DFT results

With r2SCAN ΔSCF on r2SCAN+rVV10 geometries, we obtain for a surface Co atom (bonded to 9 Co, and to Si and Cl of the adsorbate; 0.2 Å above the adsorbate-free surface's top heavy atom) beside reacted Si(nPr)Cl3 (split into C3H7ClSi (on Co) and 2 × Cl (on Co)) on bare (0001)-oriented cobalt surface (coverage 1.19 per nm²) (remark: its lab check passed, but had no case like this; its calibration, in a metal, may not carry over; other products may be lower; about the mean of a spin-split line) a Co 2p3/2 core-level binding energy relative to E_F (calibrated against one experimental peak) of 778.25 eV.
With PBEsol ΔSCF on r2SCAN+rVV10 geometries, we obtain for a surface Co atom (bonded to 7 Si, and to Si of the adsorbate; 0.4 Å below the adsorbate-free surface's top heavy atom) beside reacted SiF4 (split into F3Si (on Co) and F (on Si)) on Si-terminated bare CoSi2(111) surface (outermost trilayer Si-Co-Si) (coverage 0.91 per nm²) (remark: its lab check passed, but had no case like this; its calibration, in a metal, may not carry over; other products may be lower) a Co 2p3/2 core-level binding energy relative to E_F (calibrated against one experimental peak) of 778.70 eV.